{"compound": "gas-phase reaction Sc(MeCp)3 + NH3 → Sc(MeCp)2(NH2) + MeCpH", "method": "PBE0-D3(BJ)", "remark": "not checked against measurements", "enthalpy of reaction at 298 K [kJ mol⁻¹]": 15.0}
{"compound": "gas-phase ligand exchange between SiBr₄ and Al(C₂H₅)₃ to form SiBr₃CH₂CH₃ and Al(C₂H₅)₂Br", "method": "PW6B95-D3(BJ)//ωB97X-D3(BJ)", "remark": "not checked against measurements", "ΔH_rxn at 298 K [kJ mol⁻¹]": -123.5}
{"compound": "SiH₂I₂ + SiH₂Cl₂ → SiHCl₂SiHI₂ + H₂ (silylation, gas phase)", "method": "PBE0-D3(BJ)//ωB97X-D3(BJ)", "remark": "not checked against measurements", "ΔH_rxn at 298 K [kJ mol⁻¹]": -3.9}
{"compound": "gas-phase exchange PtH(CH₃)(cod) + SiH₄ = PtH₂(cod) + SiH₃CH₃", "system": "cod: 1,5-cyclooctadiene", "method": "r2SCAN-D4//ωB97X-D3(BJ)", "remark": "not checked against measurements", "ΔH_rxn at 298 K [kJ mol⁻¹]": -40.6}
{"compound": "the gas-phase oxidative addition RhCp + Cl2 → RhCpCl2", "method": "r2SCAN-D4//ωB97X-D3(BJ)", "remark": "the same calculation in ωB97M-V missed its lab check on transition metals' reaction enthalpies", "ΔH_rxn at 298 K [kJ mol⁻¹]": -485.8}
{"compound": "the gas-phase abstraction Ti(CH3)Cl3 + CH3 → Ti(CH2)Cl3 + CH4", "method": "r2SCAN-D4//ωB97X-D3(BJ)", "remark": "the same calculation in ωB97M-V missed its lab check on transition metals' reaction enthalpies", "ΔH_rxn at 298 K [kJ mol⁻¹]": -21.9}
{"compound": "gas-phase oxidative-addition pathway from IrH(CO)₃ + CH₄ to IrH₂(CH₃)(CO)₃", "method": "PW6B95-D3(BJ)//ωB97X-D3(BJ)", "remark": "the same calculation in ωB97M-V missed its lab check on transition metals' reaction enthalpies", "ΔH_rxn at 298 K [kJ mol⁻¹]": 21.1}
{"compound": "protonolysis reaction Ta(CH₃O)₃(OH)₂(g) + H₂O(g) → Ta(CH₃O)₂(OH)₃(g) + CH₃OH(g)", "method": "PBE0-D3(BJ)//ωB97X-D3(BJ)", "remark": "the same calculation in ωB97M-V missed its lab check on transition metals' reaction enthalpies", "ΔH_rxn at 298 K [kJ mol⁻¹]": 8.7}
{"compound": "the gas-phase insertion Pt(MeCp)(CH3)3 + SiF2 → Pt(SiF2CH3)(MeCp)(CH3)2", "method": "ωB97M-V//ωB97X-D3(BJ)", "remark": "this method missed its lab check on transition metals' reaction enthalpies", "ΔH_rxn at 298 K [kJ mol⁻¹]": -279.5, "Gibbs free energy change for the reaction at 100 °C and 1 bar [kJ mol⁻¹]": -212.9, "Gibbs free energy change for the reaction at 200 °C and 1 bar [kJ mol⁻¹]": -195.0, "Gibbs free energy change for the reaction at 300 °C and 1 bar [kJ mol⁻¹]": -177.3, "Gibbs free energy change for the reaction at 400 °C and 1 bar [kJ mol⁻¹]": -159.7}
{"compound": "gas-phase ligand exchange Ti(N(CH3)2)3Cp + AlCl3 → Ti(N(CH3)2)3Cl + AlCpCl2", "method": "r2SCAN-D4//ωB97X-D3(BJ)", "remark": "not checked against measurements", "ΔH_rxn at 298 K [kJ mol⁻¹]": -8.5}
{"compound": "protonolysis reaction W(OH)F₅(g) + H₂O(g) → W(OH)₂F₄(g) + HF(g)", "method": "r2SCAN-D4//ωB97X-D3(BJ)", "remark": "the same calculation in ωB97M-V missed its lab check on transition metals' reaction enthalpies", "ΔH_rxn at 298 K [kJ mol⁻¹]": 24.1}
{"compound": "gas-phase ligand exchange between TaH₃Br₂ and AlH₃ to form TaH₄Br and AlH₂Br", "method": "CCSD(T)//ωB97X-D3(BJ)", "remark": "not checked against measurements", "ΔH_rxn at 298 K [kJ mol⁻¹]": 53.9}
{"compound": "gas-phase reaction Hf(MeCp)2(CH3)2 + Si(NH2)4 → Hf(MeCp)(CH3)2(NH2) + Si(NH2)3(cyclo[C(CH3)CHCHCHCH])", "system": "second reactant: a molecular model of an amino group; surface modeled: silicon nitride", "method": "r2SCAN-D4//ωB97X-D3(BJ)", "remark": "not checked against measurements", "ΔH_rxn at 298 K [kJ mol⁻¹]": 146.3}
{"compound": "gas-phase protolysis Ir(acac)(cod) + (CH3)2NNH2 → Ir(CH3N(CH3)NH)(cod) + Hacac", "system": "Hacac: acetylacetone (enol), acac: acetylacetonate, cod: 1,5-cyclooctadiene", "method": "PW6B95-D3(BJ)//ωB97X-D3(BJ)", "remark": "the same calculation in ωB97M-V missed its lab check on transition metals' reaction enthalpies", "ΔH_rxn at 298 K [kJ mol⁻¹]": 97.7}
{"compound": "the gas-phase protolysis Al(CH3CH(CH3)O)(CH3)2 + CH3OH → Al(CH3CH(CH3)O)(CH3O)(CH3) + CH4", "method": "PBE0-D3(BJ)//ωB97X-D3(BJ)", "ΔH_rxn at 298 K [kJ mol⁻¹]": -131.8}
{"compound": "gas-phase ligand exchange between AlF₃ and In(CH₃)₃ to form Al(CH₃)F₂ and In(CH₃)₂F", "method": "CCSD(T)//ωB97X-D3(BJ)", "remark": "not checked against measurements", "ΔH_rxn at 298 K [kJ mol⁻¹]": 54.8}
{"compound": "gas-phase ligand exchange between HfF₄ and GeH₄ to form HfHF₃ and GeH₃F", "method": "r2SCAN-D4//ωB97X-D3(BJ)", "remark": "not checked against measurements", "ΔH_rxn at 298 K [kJ mol⁻¹]": 167.6}
{"compound": "the gas-phase protolysis TaH(CH3O)4 + H2 → TaH2(CH3O)3 + CH3OH", "method": "PW6B95-D3(BJ)//ωB97X-D3(BJ)", "remark": "the same calculation in ωB97M-V missed its lab check on transition metals' reaction enthalpies", "ΔH_rxn at 298 K [kJ mol⁻¹]": 141.5}
{"compound": "gas-phase ligand exchange between WO₂(CH₃)Cl and Al(CH₃)₃ to form WO₂(CH₃)₂ and Al(CH₃)₂Cl", "method": "PW6B95-D3(BJ)//ωB97X-D3(BJ)", "remark": "not checked against measurements", "ΔH_rxn at 298 K [kJ mol⁻¹]": -32.7}
{"compound": "gas-phase ligand exchange Rh(Me-amd)(CO)2 + Zn(C2H5)2 → Rh(C2H5)(CO)2 + Zn(Me-amd)(C2H5)", "system": "Me-amd: N,N'-dimethylacetamidinate", "method": "PW6B95-D3(BJ)//ωB97X-D3(BJ)", "remark": "not checked against measurements", "ΔH_rxn at 298 K [kJ mol⁻¹]": 15.1}
{"compound": "the gas-phase protolysis GeCl2F2 + HF → GeClF3 + HCl", "method": "r2SCAN-D4//ωB97X-D3(BJ)", "ΔH_rxn at 298 K [kJ mol⁻¹]": 2.3}
{"compound": "the gas-phase ligand exchange Sc(N(CH3)2)3 + BH3 → ScH(N(CH3)2)2 + BH2N(CH3)2", "method": "r2SCAN-D4//ωB97X-D3(BJ)", "remark": "not checked against measurements", "ΔH_rxn at 298 K [kJ mol⁻¹]": -67.7}
{"compound": "gas-phase oxidative-addition pathway from Ru(CH₂CHCH₂)₂ + CH₄ to RuH(CH₂CHCH₂)₂(CH₃)", "method": "PBE0-D3(BJ)//ωB97X-D3(BJ)", "remark": "the same calculation in ωB97M-V missed its lab check on transition metals' reaction enthalpies; a species has a lower, rearranged form", "ΔH_rxn at 298 K [kJ mol⁻¹]": -5.4}
{"compound": "protonolysis reaction AlH(CH₃)₂ + (CH₃)₂NNH₂ → Al(CH₃N(CH₃)NH)(CH₃)₂ + H₂ in the gas phase", "method": "PBE0-D3(BJ)//ωB97X-D3(BJ)", "ΔH_rxn at 298 K [kJ mol⁻¹]": -89.3}
{"compound": "gas-phase abstraction SiH(N(CH3)2)3 + NH2 → SiH(N(CH2)(CH3))(N(CH3)2)2 + NH3", "method": "r2SCAN-D4//ωB97X-D3(BJ)", "ΔH_rxn at 298 K [kJ mol⁻¹]": -68.2}
{"compound": "the gas-phase protolysis Mo(N(CH3)2)4 + CH3CH(CH3)OH → Mo(CH3CH(CH3)O)(N(CH3)2)3 + HN(CH3)2", "method": "r2SCAN-D4//ωB97X-D3(BJ)", "remark": "the same calculation in ωB97M-V missed its lab check on transition metals' reaction enthalpies", "ΔH_rxn at 298 K [kJ mol⁻¹]": -21.9}
{"compound": "gas-phase reaction MoO2Br2 + SiF(OSiH3)3 → MoO(OSi(OSiH3)3)Br2F", "system": "second reactant: a molecular model of a fluoride; surface modeled: silica", "method": "r2SCAN-D4//ωB97X-D3(BJ)", "remark": "not checked against measurements", "ΔH_rxn at 298 K [kJ mol⁻¹]": -13.9}
{"compound": "gas-phase ligand exchange between TaH₃Br₂ and BH₃ to form TaH₄Br and BH₂Br", "method": "PBE0-D3(BJ)//ωB97X-D3(BJ)", "remark": "not checked against measurements", "ΔH_rxn at 298 K [kJ mol⁻¹]": 115.0}
{"compound": "gas-phase ligand exchange between Ti(CH₃)Cl₃ and SiH₂I₂ to form TiCl₃I and SiH₂ICH₃", "method": "PW6B95-D3(BJ)//ωB97X-D3(BJ)", "remark": "not checked against measurements", "ΔH_rxn at 298 K [kJ mol⁻¹]": -76.0}
{"compound": "gas-phase protolysis Ta((CH3)3CN)(N(CH3)2)3 + CH3OH → Ta((CH3)3CN)(N(CH3)2)2(CH3O) + HN(CH3)2", "method": "r2SCAN-D4//ωB97X-D3(BJ)", "remark": "the same calculation in ωB97M-V missed its lab check on transition metals' reaction enthalpies", "ΔH_rxn at 298 K [kJ mol⁻¹]": -60.1}
{"compound": "protonolysis reaction BBr₃(g) + (CH₃)₃CNH₂(g) → BBr₂NHC(CH₃)₃(g) + HBr(g)", "method": "ωB97M-V//ωB97X-D3(BJ)", "ΔH_rxn at 298 K [kJ mol⁻¹]": -73.3, "Gibbs free energy change for the reaction at 100 °C and 1 bar [kJ mol⁻¹]": -63.8, "Gibbs free energy change for the reaction at 200 °C and 1 bar [kJ mol⁻¹]": -60.8, "Gibbs free energy change for the reaction at 300 °C and 1 bar [kJ mol⁻¹]": -57.8, "Gibbs free energy change for the reaction at 400 °C and 1 bar [kJ mol⁻¹]": -54.8}
{"compound": "the gas-phase protolysis Ga(CH3)3 + CH3CH(CH3)OH → Ga(CH3CH(CH3)O)(CH3)2 + CH4", "method": "PW6B95-D3(BJ)//ωB97X-D3(BJ)", "ΔH_rxn at 298 K [kJ mol⁻¹]": -92.7}